Computed values

- low-density a-InGaZnO4 (ρ = 5.24 g/cm³), O atom (bonded to 1 Ga and 2 Zn; to 1 In, 1 Ga and 2 Zn without the defect; 3.16 Å from the defect) at an O vacancy (charge 0; the missing O was bonded to 1 In and 3 Zn; nearest metals Zn at 1.8 Å, In at 1.9 Å, Zn at 2.3 Å and Zn at 2.7 Å): LAK on r2SCAN geometries (remark: such values missed their lab check; a learned potential made the glass) ¹⁷O NMR quadrupolar coupling parameter C_Q 3.58 MHz